[MS1] FeMnO₃ in R3 (remark: doubtful: it includes the strain energy of another functional's geometry): formation energy from the elements = -1.67 eV/atom
[DFT-PBEsol] Au₂HfSr in P4/mmm: formation energy from the elements = -0.55 eV/atom
[SevenNet-l3i5 (machine-learned potential)] Al₂ScSi in I4/mmm: formation energy from the elements = -0.40 eV/atom
[r2SCAN+D3(BJ)] KRb₂CsF₄ in Imm2: formation energy from the elements = -2.83 eV/atom
[DFT-PBEsol] PbSrSb₂O₄Cl₂ in Amm2: formation energy from the elements = -1.76 eV/atom
[DFT-HSE06] Zr2AlB6 in R-3m (remark: doubtful: it includes the strain energy of another functional's geometry): formation energy from the elements = -0.69 eV/atom
[DFT-PBEsol] antiperovskite PtMn₃N (remark: not the ground state): formation energy from the elements = -0.31 eV/atom
[DFT-PBEsol] NbAg₃S₂Se₂ in Cmm2: formation energy from the elements = -0.44 eV/atom
[optB88-vdW] In₂SSe₂ in Cm (remark: doubtful: it includes the strain energy of another functional's geometry): formation energy from the elements = -0.54 eV/atom
[DFT-HSE06] PtPdTi in P6₃/mmc (remark: doubtful: it includes the strain energy of another functional's geometry): formation energy from the elements = -0.89 eV/atom
[vdW-DF2] Al₄GaN₂As₃ in I-4m2 (remark: doubtful: it includes the strain energy of another functional's geometry): formation energy from the elements = -0.62 eV/atom
[SCAN+rVV10] AuTeH in P-1: formation energy from the elements = -0.06 eV/atom